Calculated properties

Crystal	Case	Method	Remark	Relative energy with respect to the ferroelectric Pca2_1 film [meV per formula unit]
antipolar orthorhombic Pbca ZrO$_{2}$ with a zinc cation fraction of 3.12% and a compensating oxygen-vacancy concentration of 1.56% of O sites	lattice-matched to the polar phase's (111) plane under -2% biaxial strain, own minimum-energy orientation, cation disorder from a single Zr$_{31}$ZnO$_{63}$ SQS	r2SCAN+rVV10	not checked against measurements	-18.0